Calculated properties

| compound | symmetry | system | functional | remark | result |
|---|---|---|---|---|---|
| non-crystalline In–Ga–Zn oxide with [In]:[Ga]:[Zn] = 3:1:2 | - | H atom (neighbours In at 1.85 Å (which has 4 O), In at 1.99 Å (5 O); nearest O at 2.75 and 2.79 Å) at an O vacancy holding one H (charge +1; as H on metal; the missing O was bonded to 2 In, 1 Ga and 1 Zn; nearest metals In at 2.0 Å, In at 2.2 Å, Ga at 2.3 Å, Zn at 2.9 Å and Ga at 3.3 Å) | LAK on r2SCAN geometries | such values missed their lab check, which had only other elements; a learned potential made the glass | C_Q(²H) 0.060 MHz; asymmetry η$_Q$ of the quadrupole coupling tensor 0.22 |
| the gas-phase ion-pair formation e⁻ + CrOBr3 → CrOBr2⁺ + Br⁻ + e⁻ | - | - | CCSD(T)//ωB97X-D3(BJ) | not checked against measurements; some of this molecule's thresholds have a large triples correction | minimum energy thermochemically required for the reaction at 0 K 8.67 eV |
| CH$_3$C(C)CCH$_2$* dissociation into CH$_3$CC* and CH$_2$C* on Ru(0001) | - | - | harmonic transition-state theory on optB88-vdW//rev-vdW-DF2 | the same calculation in rev-vdW-DF2 missed its lab check on barriers | 200 °C forward rate constant, log10(k/s⁻¹) 3.9; 300 °C forward rate constant, log10(k/s⁻¹) 5.6; 400 °C forward rate constant, log10(k/s⁻¹) 6.8; log10 of the reverse rate constant in s⁻¹ at 300 °C, per site at unit coverages 3.3 |
| Ru2 Si1 | Pnma, orthorhombic | - | r2SCAN + spin-orbit coupling + Boltzmann transport | the same calculation in r2SCAN missed its lab check; the mean free path is too short for Boltzmann transport to be reliable | electron mean free path in the a direction at 295 K, as the ρλ product over the electron-phonon resistivity 2.67 nm; electron mean free path in the b direction at 295 K, as the ρλ product over the electron-phonon resistivity 3.46 nm; λ$_c$ at 295 K, electron mean free path from (ρλ)_c/ρ$_{ph}$,c 2.98 nm; a-axis electron mean free path at 295 K (current-weighted average) 3.11 nm; current-weighted electron mean free path along the b axis at 295 K 4.07 nm; current-weighted electron MFP along c at 295 K 3.42 nm |
| amorphous In-Ga-Zn oxide (In:Ga:Zn = 1:1:2) | - | O vacancy (charge +1; the missing O was bonded to 2 Ga and 1 Zn; nearest metals Ga at 1.9 Å, Zn at 2.6 Å, Ga at 2.9 Å, Zn at 3.1 Å and Zn at 3.2 Å) | LAK on r2SCAN geometries | not checked against measurements; a learned potential made the glass; this form is never the stable one in HSE06 | standard deviation of the complete electron paramagnetic resonance line shape from hyperfine coupling to indium, gallium and hydrogen nuclei 83.2 mT; overall ESR hyperfine broadening from In, Ga and H nuclei (standard deviation σ, single dominant nucleus excluded) 5.3 mT; unpaired-spin participation ratio relative to the cell size (about 160 atoms) 0.033 |
| amorphous-phase InGaZnO$_4$ | - | O atom (bonded to 2 In and 2 Zn; 3.53 Å from the defect) at an O vacancy (charge 0; the missing O was bonded to 2 In, 1 Ga and 1 Zn; nearest metals In at 2.0 Å, In at 2.1 Å, Ga at 2.4 Å, Zn at 2.4 Å and In at 3.2 Å) | DFT-r2SCAN | such values missed their lab check; a learned potential made the glass | oxygen-17 quadrupolar coupling C_Q -2.49 MHz; asymmetry η$_Q$ of the quadrupole coupling tensor 0.66 |
| the gas-phase dissociative ionization e⁻ + Fe(PF3)3 → Fe(PF3)2 + PF3⁺ + 2 e⁻ | - | - | ωB97M-V//ωB97X-D3(BJ) | not checked against measurements | minimum energy thermochemically required for the reaction at 0 K 12.88 eV |
| surface-fluorinated ($\bar{1}$11)-oriented monoclinic HfO$_2$ (fluorine areal density 18.3 nm⁻²) | - | surface Hf atom (bonded to 3 O and 4 F, and to N of the adsorbate; 2.1 Å below the adsorbate-free surface's top heavy atom) beside intact adsorbed pyridine, adsorbate coverage of 0.76 per nm² | HSE06 ΔSCF on r2SCAN+rVV10 geometries | its lab check passed, but had no case like this; the surface is metastable, as it has a lower form; its calibration, in a metal, may not carry over; a bond of the surface opens; less sure for a transition metal in a compound | Hf 4f7/2 core-electron binding energy (CEBE) from the adsorbate-free substrate's vacuum level on a scale anchored to one measured line 24.80 eV |
| Se-site Ga in free-standing 2H-WSe$_2$ single layer | - | - | dielectric-dependent range-separated hybrid r2SCAN | such values missed their lab check | (+/0) charge transition level above the VBM 0.78 eV; donor ionization energy (+/0) 1.80 eV; charge-state transition energy E(+1/0) on the absolute vacuum scale -4.99 eV; acceptor ionization energy (0/-) 1.39 eV; (0/-) charge transition level below the CBM 1.19 eV; charge-state transition energy E(0/-1) on the absolute vacuum scale -4.38 eV |
| Si2N2O | Cmc21 | O on N's site, charge 0, spin 1/2, about C1 symmetry, nucleus: O with 2 Si at 1.62 to 1.63 Å, 1.62 Å from the atom with the most spin | DFT-HSE06 | this charge is never the stable one | ¹⁷O A-tensor eigenvalue of smallest magnitude -22.1 MHz; principal component of A(¹⁷O) with the second-largest magnitude -23.2 MHz; ¹⁷O principal hyperfine coupling constant (largest in magnitude) -66.1 MHz; core correction A$_{1c}$ to the ¹⁷O Fermi-contact hyperfine coupling 11.2 MHz |
| In/Ta co-substituted Pca2₁ ZrO$_2$ (In on 6.25% of cation sites, Ta on 6.25% of cation sites) | - | zero external stress, random alloy modelled by one Zr$_{28}$In$_2$Ta$_2$O$_{64}$ SQS | r2SCAN+rVV10 | not checked against measurements | a-axis length 5.268 angstrom; lattice constant b 5.052 angstrom; unit-cell dimension along the c axis 5.080 angstrom |
| interstitial O in a non-crystalline In-Ga-Zn mixed oxide (In:Ga:Zn = 4:1:1 by moles of metal) | - | charge -1, with O bonded to Ga at 1.91 Å, Zn at 2.14 Å, In at 2.30 Å | DFT-r2SCAN | a learned potential made the glass; a lower form of another sort isn't counted | Bader effective charge of that O -0.85 e |